mBEEF predicts that Li2SrS2 (space group P-3m1) has a mean atomic volume of 20 Å³/atom.

r2SCAN gives NaBrCl2 (space group P6_3/mmc) a mean atomic volume of 30 Å³/atom.

SevenNet-0 (machine-learned potential) gives Pb2IrO3 (space group Immm) a mean atomic volume of 16 Å³/atom.

PBEsol gives CsPN2 (space group Fd-3m) a mean atomic volume of 14 Å³/atom.